[WC] GaIn₂P₂As (space group #44): heat of formation = -0.23 eV/atom
[rev-vdW-DF2] AlSc₅ZrAs₂ (space group #38) (remark: doubtful: it includes the strain energy of another functional's geometry): heat of formation = -0.72 eV/atom